We ran r2SCAN+D3(BJ) on rhombohedral scandium sesquisulfide (Sc₂S₃) (R3̄) and found that its lowest optical-branch frequency at the BZ center (negative for an imaginary mode) is 131.5 cm⁻¹, its direction-averaged optical dielectric constant is 7.051, its long-wavelength index of refraction (isotropic average) is 2.655 and its birefringence (n_e − n_o) is -0.121.

When cubic TiAuGa (F4̄3m) (ε_biax = -3.6% in the (001) plane, all other strains zero) is calculated with r²SCAN, the mean nearest-neighbour (NN) spacing is 2.558 Å, the d_min(Ga–first shell) is 2.558 Å and the largest Ga–ligand distance in the first coordination shell is 2.558 Å.

When cubic ordered Mg₀.₇₅Hg₀.₂₅Se (P4̄3m) ((111) biaxial strain, ε = +0.8%) is calculated with HSE, the calculated direct band gap is 2.219 eV.

When PoAlGaO4 (I-4m2) is calculated with BLYP (remark: doubtful: it includes the strain energy of another functional's geometry), the formation energy per atom is -1.9 eV per atom.

We ran GGA-PBEsol on monoclinic In₂AlAs₃ (Cm) (at the lattice parameters of In₂AlSb₃) and found that its mean nearest-neighbour (NN) spacing is 2.615 Å and its mean first-shell distance at the As site is 3.141 Å.

We ran HISS+SOC on monoclinic Hf₂Zr₂Co₄ZnCd (C2) and found that its mean atomic volume is 16 A^3/atom.

We ran r²SCAN on ZrCu2Ga (Fm-3m) (-2.25% uniaxial strain along [111], other dimensions held) (remark: without LO-TO splitting) and found that its highest optical phonon frequency at Γ is 227 cm⁻¹.

When AuCu3Zn4 (P4/mmm) (+1.5% shear strain between [100] and [001]) is calculated with r²SCAN, the density of states within about 0.2 eV of the Fermi energy is 0.241 states/eV per atom, the strain energy is 0.840 meV/atom and the shear stress is 1.325 GPa.

When BaScSb (P4/nmm) is calculated with HSE, the calculated band gap is 0.0 eV.

We ran optB88-vdW on trigonal ordered PtS₀.₂₅Se₁.₇₅ (P3m1) (remark: doubtful: it includes the strain energy of another functional's geometry) and found that its formation energy per atom is -0.4 eV per atom.

We ran LMBJ on monoclinic Au₂CaGeSe₂Te₂ (C2) and found that its hole effective mass (harmonic mean over directions) is 0.812 mₑ.

When NaGaS2 (I-42d) is calculated with GGA-PBEsol, the hole effective mass (harmonic mean over directions) is 0.618 mₑ, the Voigt–Reuss–Hill shear modulus is 11.32 GPa, the Hill-averaged Young's modulus is 30.72 GPa, the single-crystal elastic constant C11 is 78.70 GPa and the single-crystal elastic constant C12 is 29.55 GPa.

We ran PET-OMAD-S (machine-learned potential) on tetragonal In₄BiSb₂Se (I4̄2m) ((100) biaxial strain, ε = +1%) and found that its lowest optical-branch frequency at the BZ center (negative for an imaginary mode) is 39.63 cm⁻¹.

When rhombohedral In₃AlPAs₃ (R3m) (under uniaxial strain of -1.5% in the [11̄00] direction) is calculated with r2SCAN+D4, the mean atomic volume is 26 A^3/atom.

We ran r²SCAN on NbTaCo (Imma) (on the lattice of NbTaV) (remark: without LO-TO splitting) and found that its highest optical phonon frequency at Γ is 272 cm⁻¹.

We ran HSE on cubic ordered Mo₀.₂₅W₀.₇₅O₂ (Pm3̄m) and found that its Voigt–Reuss–Hill shear modulus is 192.6 GPa, its Hill-averaged Young's modulus is 481.2 GPa, its largest normal-mode wavenumber at the simulation cell's Brillouin-zone center is 723.0 cm⁻¹, its maximum local spin moment is 1.512 μB, its VRH Poisson's ratio is 0.250 and its longitudinal acoustic velocity (polycrystalline average) is 7.292 km s⁻¹.